Crystal; Space group; Case; Theory; Remark; Result
hydroxylated bixbyite In2O3(111) substrate with 3.4 × 10¹⁴ bridging OH groups/cm²; -; "surface O atom (bonded to 2 In, and to C of the adsorbate; 0.7 Å below the adsorbate-free surface's top heavy atom) beside intact adsorbed HCOOH, coverage 0.56 per nm²"; PBEsol ΔSCF on r2SCAN+rVV10 geometries; at best metastable, as a reacted form is lower; "binding energy Eb of the oxygen 1s level with respect to the vacuum level of the surface without adsorbates (calibrated to one measured line) 535.42 eV; O 1s chemical shift referenced to the substrate's own O 1s line 1.36 eV"
cubic Y2O3; Ia-3; F on O's site next to Zr on Y's site, charge -1, spin 1/2, on the Y site with 6 O at a mean 2.28 Å, about C1 symmetry, nucleus: Y with 5 O at 2.22 to 2.35 Å and 1 F at 2.31 Å, with the most spin; HSE06; -; "∫(ρ↑ − ρ↓) dV over the atom's Voronoi cell 0.202 electrons; local s-channel spin population (PAW-sphere projection) 0.012 electrons; local p-channel spin population (PAW-sphere projection) 0.026 electrons; atomic d spin population ρd (PAW sphere) 0.104 electrons; atomic f spin population ρf (PAW sphere) 0.003 electrons"
formation of CH3CHOH* and H* from CH3CH2OH* on the Ir(111) slab with EtCp preadsorbed at a surface density of 1.9 nm⁻²; -; 1.61 nm² cell; optB88-vdW//rev-vdW-DF2; not checked against measurements; reaction energy relative to isolated adsorbed species, without coadsorbate interactions 0.05 eV
hydroxylated monoclinic HfO2(-111), with 2.3 terminal OH and 2.3 bridging OH per nm²; -; reaction O-H* + Sb(NMe2)3 → O-Sb(NMe2)2* + HNMe2 (first ligand exchange), 1.31 nm² cell; r2SCAN+rVV10; -; "transition-state interatomic distance of the H–N bond made in the reaction 1.26 Å; transition-state interatomic distance of the Sb–O bond made in the reaction 2.79 Å; TS bond length of the O–H bond that is cleaved 1.23 Å; TS bond length of the Sb–N bond that is cleaved 2.16 Å; lower bound on the magnitude of the imaginary frequency at the transition state 790 cm-1"
Ru2Al3; I4/mmm; C migration by the interstitial mechanism, at the highest saddle for diffusion in three dimensions, C next to 1 Ru and 3 Al; r2SCAN; -; "Bader charge on C -2.05 e; QTAIM atomic basin volume of C 13.2 Å3"
O-precovered Ru(0001) (0.25 ML, hcp sites, 2×2); -; "C atom (in C4H11NSi; bonded to 3 H and C; 1.7 Å above the adsorbate-free surface's top heavy atom) of reacted SiH3(NEt2) (split into C4H11NSi (on O and Ru) and 2 × H (on Ru)), coverage 0.99 per nm²"; PBEsol ΔSCF on r2SCAN+rVV10 geometries; "its lab check passed, but had no case like this; other products may be lower"; C 1s core-level binding energy relative to EF (calibrated against one experimental peak) 284.42 eV
glassy InGaZnO4; -; "O atom (bonded to 1 In, 2 Ga and 1 Zn; 3.58 Å from the defect) at an O vacancy (charge +2; the missing O was bonded to 2 Ga and 1 Zn; nearest metals Zn at 2.1 Å, Ga at 2.4 Å, Zn at 2.9 Å, Ga at 2.9 Å and In at 3.1 Å)"; HSE06 on r2SCAN geometries; "such values missed their lab check; a learned potential made the glass"; electric quadrupole coupling constant C_Q of the O-17 nucleus -2.21 MHz
Pca2_1 ZrO2 (001) slab in vacuum (6 cation layers); -; polar axis c, 1×2 cell, with 2 × (OH⁻ added on the positive face and H⁺ added on the negative face), doped with 2 Sc for Zr and 1 O vacancy per 53 Å² cell, dopants in the outermost cation layer at the polarization's positive face; LDA on r2SCAN+rVV10 geometries; "not checked against measurements; includes a lasting rearrangement of the host"; E_sol, Sc from bixbyite Sc2O3, monoclinic ZrO2 given off 0.000 eV per Sc
amorphous InZnO_x (In/Zn = 2/1); -; O atom (bonded to 2 In and 2 Zn at 1.95 to 2.21 Å), defect-free, quenched sample 5; HSE06 on r2SCAN geometries; "such values missed their lab check; a learned potential made the glass"; electric quadrupole coupling constant C_Q of the O-17 nucleus 1.65 MHz
diamond cubic silicon; -; substitutional Au atom next to interstitial Cr (Au_Si–Cr_i), net spin 3 μB at charge 0 and 4 μB at charge -1; r2SCAN; "one charge would lose its carrier to a band; the carrier changes its orbital on the way; from an extrapolated curve; such barriers missed their lab check, and real ones can be far lower"; classical activation energy for hole capture at charge -1, from the CC diagram 1.40 eV
wurtzite gallium nitride; P6_3mc; F replacing N next to Mn replacing Ga (F_N–Mn_Ga), net spin 4 μB at charge 0 and 5 μB at charge -1; HISS; "one charge is never the lowest (negative U); may be a broken-symmetry spin state; it has rearranged away from the named sites; from an extrapolated curve; such barriers missed their lab check, and real ones can be far lower"; classical activation energy for hole capture at charge -1, from the CC diagram 1.24 eV
clean InAs(110); -; neutral N atom on As's site, 1.57 nm² cell; r2SCAN+rVV10; this method missed its lab check; "E(top layer) − E(layer 6) 0.09 eV; segregation energy, 6th atomic layer → 2nd atomic layer (negative = favourable) -0.20 eV; segregation energy from the sixth atomic layer to the third atomic layer, negative if favourable 0.10 eV; energy of the atom in the fourth layer relative to the sixth layer -0.03 eV"
reaction Ru(acac)2(CO)2* → Ru(CH3C(O)CC(CH3)O)(acac)(CO)2* + H* on Al-terminated RuAl(100) precovered with 4.3 C2H5 per nm²; -; 1.61 nm² cell, acac: acetylacetonate; harmonic transition-state theory on r2SCAN+rVV10//rev-vdW-DF2; "the same calculation in rev-vdW-DF2 missed its lab check on clean surfaces' barriers; any barrier to entering the layer is left out; may be too fast, as any rise to the separated fragments isn't counted"; log₁₀ of the reaction probability per gas-surface collision at 300 °C, without blocking by the layer 0.0
hexagonal lanthana; P-3m1; Zr replacing La next to a vacant O site (Zr_La–Va_O), charge 0, spin 1/2, on the O site with 4 La at a mean 2.39 Å, about Cs symmetry, nucleus: Zr with 4 O at 2.06 to 2.24 Å, part of the defect and with the most spin; PBEsol on HSE06 geometries; "not checked against measurements; this charge is never the stable one"; ⁹¹Zr quadrupole coupling constant CQ -72.2 MHz
orthorhombic strontium bismuth tantalate; Cmc2_1; Ir replacing Sr (Ir_Sr); DD-RSH-CAM; "spin-orbit coupling matters here, and is left out; less sure for a partly filled d or f shell"; "charge-state transition level (3+/+) referenced to the VBM 1.33 eV; charge-state transition level (3+/+) under the CBM 3.10 eV; charge-state transition level (+/-) referenced to the VBM 3.31 eV; charge-state transition level (+/-) under the CBM 1.12 eV"
the aqueous cleavage of the Si-O bond of SiF3-OAl(OH)3⁻ (a cluster model of a silicate of Al) by water; -; 3 further explicit waters, in pure water, associative path; r2SCAN-D4/SMD//B3LYP-D4; "this method missed its lab check; in ωB97M-V/SMD it lies below a neighboring minimum, so is no barrier from that side; includes the metal's uptake of water; the metal may hold too few waters; forms with a further bridge, which can be much lower, were left out"; ΔG‡ of TS5 measured from the separated reactants (H-transfer step, 25 °C) 18.9 kJ mol⁻¹